First-principles data

Calculations on a Fe(Ga) center in ordered Ga0.25Al0.75N (Pmn2_1) (at the defect's most favorable μ limit) with r2SCAN with HSE06 band edges yield a formation energy at the VBM for charge state +3 of 0.46 eV and a formation energy at the VBM for charge state +2 of 0.31 eV.
Calculations on an Al(Dy) center in Dy2O3 (Ia-3) (Wyckoff 8a (0, 0, 0), at the chemical potential limit that most favors the defect) with r2SCAN with HSE06 band edges (remark: further charges may be stable) yield a formation energy at the VBM for charge state +3 of 0.33 eV and a formation energy at the VBM for charge state +2 of 0.74 eV.
With r2SCAN with HSE06 band edges, we obtain for a Nb(Hf) center in HfSnO4 (Cmmm) (at the defect's most favorable μ limit) (remark: further charges may be stable) a formation energy at the VBM for charge state +1 of -3.02 eV and a formation energy at the VBM for charge state -1 of 5.10 eV.
With r2SCAN with HSE06 band edges, we obtain for a Mo(La) center in La6MoO12 (R-3) (at the defect's most favorable μ limit) (remark: further charges may be stable) a formation energy at the VBM for charge state +1 of -1.11 eV.
With r2SCAN with HSE06 band edges, we obtain for a Cl(O) center in beta-K2SO4-type Ba2SiO4 (4c site (0.19, 0.25, 0.43), most favorable growth conditions for this defect) (remark: further charges may be stable) a formation energy at the VBM for charge state +1 of -1.31 eV.
With r2SCAN with HSE06 band edges, we obtain for a F(O) center in double perovskite Ba2TmNbO6 (at the defect's most favorable μ limit) (remark: further charges may be stable) a formation energy at the VBM for charge state 0 of 0.81 eV.
With r2SCAN with HSE06 band edges, we obtain for interstitial W in ceria (CeO2) (Fm-3m) (in the growth that favours it most) (remark: further charges may be stable) a formation energy at the VBM for charge state +5 of -9.27 eV, a formation energy at the VBM for charge state +4 of -7.69 eV, a formation energy at the VBM for charge state +3 of -5.68 eV and a formation energy at the VBM for charge state +2 of -3.65 eV.
With r2SCAN with HSE06 band edges, we obtain for Cl on O's site in Li3NbO4 (I-43m) (site 24g at 0.12 0.12 0.64, in the growth that favours it most) a formation energy at the VBM for charge state +1 of -2.00 eV.
With r2SCAN with HSE06 band edges, we obtain for a Nb(Mo) center in Pr2MoB2O9 (P-1) (at the defect's most favorable μ limit) a formation energy at the VBM for charge state +2 of -0.14 eV, a formation energy at the VBM for charge state 0 of 2.46 eV and a formation energy at the VBM for charge state -1 of 3.51 eV.
With r2SCAN with HSE06 band edges, we obtain for a Hf(Sc) center in monoclinic Sc2O3 (Wyckoff 4i, x = 0.14, y = 0, z = 0.49, growth conditions giving the defect its lowest formation energy) (remark: further charges may be stable) a formation energy at the VBM for charge state +1 of -4.07 eV.
Calculations on a Ti(Bi) center in Bi12TiO20 (I23) (at the defect's most favorable μ limit) with r2SCAN with HSE06 band edges (remark: further charges may be stable) yield a formation energy at the VBM for charge state +1 of -0.91 eV.
Calculations on Gd on Cu's site in Cu2HfSe3 (C2/m) (site 4i at 0.29 0 0.56, in the growth that favours it most) with r2SCAN with HSE06 band edges yield a formation energy at the VBM for charge state +2 of 0.71 eV and a formation energy at the VBM for charge state +1 of 1.75 eV.
Calculations on an O(i) center in ordered Hf0.875Ti0.125O2 (P1) (at the defect's most favorable μ limit) with r2SCAN with HSE06 band edges (remark: further charges may be stable) yield a formation energy at the VBM for charge state +1 of 1.40 eV.
Calculations on Sr on Bi's site in Aurivillius-phase SrBi2Ta2O9 (Cmc21) (in the growth that favours it most) with r2SCAN with HSE06 band edges yield a formation energy at the VBM for charge state +3 of -1.86 eV.
Calculations on a Nb(i) center in ferroelectric LiNbO3 (at the defect's most favorable μ limit) with r2SCAN with HSE06 band edges yield a formation energy at the VBM for charge state +5 of -17.37 eV, a formation energy at the VBM for charge state +4 of -13.45 eV, a formation energy at the VBM for charge state +3 of -9.52 eV, a formation energy at the VBM for charge state +1 of -0.86 eV, a formation energy at the VBM for charge state 0 of 3.48 eV and a formation energy at the VBM for charge state -1 of 7.83 eV.
Calculations on an Al(Ti) center in Tb2Ti2O5S2 (I4/mmm) (at the defect's most favorable μ limit) with r2SCAN with HSE06 band edges yield a formation energy at the VBM for charge state 0 of 1.45 eV and a formation energy at the VBM for charge state -1 of 1.46 eV.
Calculations on interstitial Sr in SrCa2Te3 (Immm) (in the growth that favours it most) with r2SCAN+rVV10 with HSE06 band edges (remark: further charges may be stable) yield a formation energy at the VBM for charge state +2 of -0.79 eV, a formation energy at the VBM for charge state +1 of 1.39 eV and a formation energy at the VBM for charge state 0 of 3.68 eV.
Calculations on a Co(Zn) center in SrZnAsF (P4/nmm) (at the defect's most favorable μ limit) with r2SCAN with HSE06 band edges yield a formation energy at the VBM for charge state +1 of 0.51 eV.
Calculations on an Al(Zn) center in ZnZrNb2O8 (P2) (at the defect's most favorable μ limit) with r2SCAN with HSE06 band edges (remark: further charges may be stable) yield a formation energy at the VBM for charge state 0 of 0.93 eV.
Calculations on a N(Sb) center in hexagonal antiperovskite Ba3SbN (at the defect's most favorable μ limit) with r2SCAN+rVV10 with HSE06 band edges yield a formation energy at the VBM for charge state 0 of 2.07 eV.
With r2SCAN with HSE06 band edges, we obtain for a Nb(Mo) center in Rb4ThMo4O16 (C2/c) (8f site at (0.05, 0.25, 0.47), most favorable growth conditions for the defect) (remark: further charges may be stable) a formation energy at the VBM for charge state 0 of 2.26 eV and a formation energy at the VBM for charge state -1 of 3.61 eV.
Calculations on a Mo(V) center in epsilon-Ag2V4O11 (Wyckoff position 4i (0.15, 0, 0.15), chemical potentials set by the decomposition products) with r2SCAN with HSE06 band edges (remark: further charges may be stable) yield a formation energy at the VBM for charge state +1 of -1.60 eV and a formation energy at the VBM for charge state 0 of 0.27 eV.
With r2SCAN with HSE06 band edges, we obtain for a W(Nb) center in Ba2InNbO6 (Fm-3m) (at the defect's most favorable μ limit) a formation energy at the VBM for charge state +1 of -3.40 eV, a formation energy at the VBM for charge state 0 of 0.74 eV and a formation energy at the VBM for charge state -1 of 5.33 eV.
Calculations on a Eu(Y) center in YAlO3 (Pnma) (at the defect's most favorable μ limit) with r2SCAN with HSE06 band edges yield a formation energy at the VBM for charge state 0 of 0.12 eV.